Simulation summary

- Al₃NPAs (P3m1), (112̄0) surface plane, thickness t = 7.3 Å: SCAN (remark: doubtful: it includes the strain energy of another functional's geometry) surface formation energy 0.43 J/m²
- α-Ti (P63/mmc), (0001) surface, 20.4 Å film: DFT-LDA mean distance to the closest neighbouring atom 2.748 angstrom, slab thickness between the outermost nuclei 17.93 angstrom, minimum interatomic distance 2.682 angstrom
- Pt₃S₂Se₄ (P3̄m1), neutral Se monovacancy (V_Se) (site 2 of 2), supercell size: 36 atoms: r²SCAN+D3(BJ)-ATM D(E) averaged from about 0.4 eV below to about 0.4 eV above E_F 0.218 states/eV per atom
- L12 Fe₃Ni (Pm3̄m), (1 1 1) surface plane, thickness t = 6.0 Å: GGA-PBEsol mean distance to the closest neighbouring atom 2.466 angstrom, slab thickness between the outermost nuclei 4.201 angstrom, minimum interatomic distance 2.457 angstrom
- CdZnGeS₄ (Imma): GGA-PBE enthalpy of formation -0.39 eV atom⁻¹
- Pd₂Ni₃ (C2/m): EAM (force field) compression modulus 150 GPa
- ScAlN₂ (P4̄m2): B3LYP calculated band-gap energy 3.93 eV
- NbWS₂Se₂ (P6̄m2), neutral S interstitial (Sᵢ), 24-atom cell, chemical potentials of the pure elements: SevenNet-0 (machine-learned potential) (remark: doubtful: it includes the strain energy of another functional's geometry) formation energy E_f 1.67 eV